Computed values

Task: estimate the MACE-MPA-0 (machine-learned potential) result for RhAl5Ir3 (Imm2).
Answer: G_VRH 62.92 GPa, VRH Young's modulus 169.8 GPa, VRH Poisson's ratio 0.349, longitudinal sound velocity vl (polycrystalline) 5.064 km/s, aggregate shear-wave velocity VS 2.437 km/s and Debye temperature (elastic) 337.0 K

Q: What does SevenNet-l3i5 (machine-learned potential) give for Zr2FeAs2 (P63/mmc) (remark: doubtful: it relaxed to a cell whose proportions differ from the given one's by over 8%)?
A: The G_VRH is 44.95 GPa, the VRH Young's modulus is 122.0 GPa, the single-crystal elastic constant C11 is 192.7 GPa, the single-crystal elastic constant C12 is 118.0 GPa, the single-crystal elastic constant C13 is 125.1 GPa and the single-crystal elastic constant C33 is 165.4 GPa.

Task: estimate the GFN1-xTB (tight binding) result for SnSi5 (P3m1).
Answer: G_VRH 32.60 GPa, VRH Young's modulus 85.09 GPa, single-crystal elastic constant C11 115.8 GPa, single-crystal elastic constant C12 50.24 GPa, single-crystal elastic constant C13 42.46 GPa and single-crystal elastic constant C33 155.6 GPa

Q: What does MACE-MPA-0 (machine-learned potential) give for Fe7Al (I4/mmm)?
A: The G_VRH is 86.80 GPa, the VRH Young's modulus is 224.6 GPa, the single-crystal elastic constant C11 is 320.3 GPa, the single-crystal elastic constant C12 is 75.36 GPa, the single-crystal elastic constant C13 is 150.5 GPa and the single-crystal elastic constant C33 is 239.8 GPa.

Q: What does PET-OMat-S (machine-learned potential) give for TiBi2FeO6 (R-3)?
A: The G_VRH is 41.83 GPa, the VRH Young's modulus is 110.1 GPa, the single-crystal elastic constant C11 is 170.8 GPa, the single-crystal elastic constant C12 is 100.7 GPa, the single-crystal elastic constant C13 is 52.11 GPa and the single-crystal elastic constant C33 is 157.1 GPa.

Q: What does PET-OMat-S (machine-learned potential) give for Sr3Fe2O4Br2 (I4/mmm)?
A: The G_VRH is 23.43 GPa, the VRH Young's modulus is 58.17 GPa, the single-crystal elastic constant C11 is 128.8 GPa, the single-crystal elastic constant C12 is 69.12 GPa, the single-crystal elastic constant C13 is 12.47 GPa and the single-crystal elastic constant C33 is 24.24 GPa.

Q: What does r2SCAN give for TlIrS2 (P63/mmc)?
A: The G_VRH is 30.15 GPa, the VRH Young's modulus is 80.04 GPa, the single-crystal elastic constant C11 is 159.0 GPa, the single-crystal elastic constant C12 is 63.62 GPa, the single-crystal elastic constant C13 is 52.33 GPa and the single-crystal elastic constant C33 is 83.38 GPa.

Q: What does SevenNet-0 (machine-learned potential) give for Ag2ZnGeS2Se2 (Fmm2)?
A: The G_VRH is 13.19 GPa, the VRH Young's modulus is 36.28 GPa, the VRH Poisson's ratio is 0.376, the longitudinal sound velocity vl (polycrystalline) is 3.642 km/s, the aggregate shear-wave velocity VS is 1.625 km/s and the Debye temperature (elastic) is 189.4 K.

Q: What does MACE-MPA-0 (machine-learned potential) give for ordered Ga0.5Al0.5Sb0.25As0.75 (P3m1)?
A: The G_VRH is 28.95 GPa, the VRH Young's modulus is 75.33 GPa, the single-crystal elastic constant C11 is 101.2 GPa, the single-crystal elastic constant C12 is 46.45 GPa, the single-crystal elastic constant C13 is 35.92 GPa and the single-crystal elastic constant C33 is 129.7 GPa.

Task: estimate the EAM (force field) result for Pt2AuAl (P4/mmm) (remark: doubtful: it relaxed to a cell whose proportions differ from the given one's by over 8%).
Answer: G_VRH 44.49 GPa, VRH Young's modulus 124.5 GPa, single-crystal elastic constant C11 281.4 GPa, single-crystal elastic constant C12 162.0 GPa, single-crystal elastic constant C13 185.6 GPa and single-crystal elastic constant C33 231.1 GPa

Task: estimate the PET-OMat-S (machine-learned potential) result for NiZn2Cu5 (Pmmm).
Answer: G_VRH 42.35 GPa, VRH Young's modulus 115.1 GPa, VRH Poisson's ratio 0.358, longitudinal sound velocity vl (polycrystalline) 4.712 km/s, aggregate shear-wave velocity VS 2.214 km/s and Debye temperature (elastic) 322.4 K

Q: What does PET-MAD-S 1.6+D3(BJ) (machine-learned potential) give for C6At6 (P21/c)?
A: The G_VRH is 9.17 GPa, the VRH Young's modulus is 23.09 GPa, the VRH Poisson's ratio is 0.259, the longitudinal sound velocity vl (polycrystalline) is 2.015 km/s, the aggregate shear-wave velocity VS is 1.149 km/s and the Debye temperature (elastic) is 127.4 K.

Q: What does r2SCAN give for LaPdAs (I41md)?
A: The G_VRH is 35.78 GPa, the VRH Young's modulus is 95.94 GPa, the single-crystal elastic constant C11 is 151.9 GPa, the single-crystal elastic constant C12 is 67.55 GPa, the single-crystal elastic constant C13 is 71.99 GPa and the single-crystal elastic constant C33 is 179.6 GPa.

Task: estimate the MACE-MPA-0 (machine-learned potential) result for Ir3NiSi2 (Ibam).
Answer: G_VRH 80.04 GPa, VRH Young's modulus 212.1 GPa, max. Γ phonon freq. (computed cell) 376.2 cm⁻¹, relative energy E_rel (reference: P-4m2 ordering) 13.91 meV atom⁻¹, VRH Poisson's ratio 0.325 and longitudinal sound velocity vl (polycrystalline) 4.840 km/s

Task: estimate the PBEsol result for Mg2IrO4 (P2/m) (remark: doubtful).
Answer: G_VRH 69.89 GPa, VRH Young's modulus 179.0 GPa, VRH Poisson's ratio 0.281, longitudinal sound velocity vl (polycrystalline) 5.774 km/s, aggregate shear-wave velocity VS 3.188 km/s and Debye temperature (elastic) 482.8 K

Q: What does MACE-MPA-0 (machine-learned potential) give for Sr2BiI (R-3m)?
A: The G_VRH is 12.51 GPa, the VRH Young's modulus is 30.46 GPa, the single-crystal elastic constant C11 is 39.56 GPa, the single-crystal elastic constant C12 is 13.41 GPa, the single-crystal elastic constant C13 is 8.32 GPa and the single-crystal elastic constant C33 is 26.99 GPa.